| formula | symmetry | system | theory | average volume per atom [A^3/atom] |
|---|---|---|---|---|
| Cd3HgS2Te2 | P3m1 | -1% strain applied along the [0001] axis | DFT-LDA | 28.8 |